Computed values

compound  symmetry  system  lab value  method  remark  result
Zn₈La₄C₄As₃P  I4mm  -  -  PBE  -  ΔH_mix relative to Zn₂LaCP (P4mm) and Zn₂LaCAs (P4mm) 0.885 meV/atom
LiIrGa₂ (110) surface  Fm3̄m  8.5 Å film  -  LDA  doubtful: it includes the strain energy of another functional's geometry  surface formation energy 1.30 J m⁻²
Hf2VTiSi4  Pm  W substituting for V, 1 in 4  -  PET-OMat-S (machine-learned potential)  -  energy of substitution 0.63 eV
InGa₃Se₂S₂  P3m1  substitutional Cl on the Se site (Cl_{Se}) (site 2 of 2), 1 in 8  -  PBE+D3(BJ)  doubtful: the moment doesn't fit the electron count, so bands are partly filled on this k-mesh  total spin moment per cell 0.648 μB; highest spin moment of any atom 0.046 μB
MgCu₂SnTe₄  I4̄  neutral Mg on the Sn site (Mg_{Sn}), 32-atom cell, from the pure elements  -  MACE-MPA-0+D3(BJ) (machine-learned potential)  -  formation energy E_f -0.41 eV
Be₂BiI (112̄0) surface  P3m1  6.2 Å film  -  HSE06+D3(BJ)  doubtful: the cells may differ in a second way, such as a distortion that only some of them made, so their differences needn't come from the stated change  IP 4.41 eV
TiSnS3Se  P3m1  neutral S vacancy (site 2 of 3), 24-atom cell  -  PBE0  doubtful: the cells may differ in a second way, such as a distortion that only some of them made, so their differences needn't come from the stated change  calculated largest energy gap near the Fermi level 1.398 eV; calculated HOMO-LUMO energy gap ΔEHL 1.398 eV
Ge4SSe3  Pm  -  -  r2SCAN+rVV10  -  length of lattice vector a 4.520 angstrom; b 3.755 angstrom; c-axis length 10.87 angstrom; ∠(a, c) of the conventional cell 90.32 °
YIn2Cu3O6  C2/m  -  -  PBEsol  -  formation energy per atom -1.57 eV atom⁻¹
Cd₃Hg₃S₂Se₄  P3m1  -  -  HSE03  -  calculated largest energy gap near the Fermi level 0.311 eV; calculated HOMO-LUMO energy gap ΔEHL 0.311 eV
Ge₂STe  Pm  under -1% of biaxial strain in the (001) plane (on the ordered crystal's own axes)  -  PBEsol  -  length of lattice vector a 4.133 angstrom; b 3.924 angstrom; c-axis length 5.808 angstrom
SnGeO4  P-421m  Ag substituting for Sn, 1 in 4  -  WC  doubtful  calculated largest energy gap near the Fermi level 0.224 eV
Cu₃Se₂  P4̄2₁m  -  formation enthalpy -96.8 kJ/mol (298 K)  rVV10  doubtful: it includes the strain energy of another functional's geometry  formation energy per atom -0.07 eV atom⁻¹
hexagonal yttrium disilicide  -  -  -  AM05  -  D(E) averaged from about 0.4 eV below to about 0.4 eV above EF 0.536 states/eV per atom
Al₅InWO₁₂  P1  -  -  MACE-MPA-0 (machine-learned potential)  -  GH 80.16 GPa; Young's modulus (Voigt–Reuss–Hill average) 210.1 GPa; highest Gamma-point phonon wavenumber of the calculated cell 840.6 cm^-1; ΔH_mix relative to In₆WO₁₂ (R3̄) and Al₆WO₁₂ (R3̄) 31.14 meV/atom; polycrystalline Poisson's ratio ν (Hill average) 0.310; polycrystalline longitudinal sound velocity 7.293 km s⁻¹
InGaPAs (112̄0) surface  R3m  8.1 Å film  -  r²SCAN  doubtful: it includes the strain energy of another functional's geometry  surface formation energy 0.57 J m⁻²
LaScH₄ (112̄0) surface  R3̄m  7.3 Å film  -  PW91  -  D(E) averaged from about 0.2 eV below to about 0.2 eV above EF 0.335 states/eV per atom
SnGe  Fmmm  Zn substituting for Ge, under +3% of biaxial strain in the (001) plane, 10% Zn  -  PBE  -  length of lattice vector a 5.647 angstrom; b 6.284 angstrom; c-axis length 10.96 angstrom; volumetric strain based on volume per atom -1.360 %
HgZn₄Te₅  Cm  neutral Hg on the Te site (Hg_{Te}) (site 1 of 5), 30-atom cell, from the pure elements  -  MACE-MPA-0 (machine-learned potential)  -  formation energy E_f 2.32 eV
MnNiTiO₄  Imma  -  -  PBEsol  not the ground state  formation energy per atom -1.91 eV atom⁻¹
hexagonal graphite (carbon)  -  neutral H at an interstitial site (Hᵢ), 48-atom cell, from the pure elements  -  rVV10  -  formation energy E_f 1.52 eV
HfPdBi  I4mm  -  -  PBE  -  calculated bandgap energy 0.00 eV
2H-tungsten ditelluride  -  sheet, 3 layers  -  PBEsol  -  IP 4.69 eV
B4SbAs3  P-43m  -  -  AM05  -  transverse elastic wave velocity in the polycrystal 4.539 km s⁻¹; Debye temperature from elastic wave velocities 607.0 K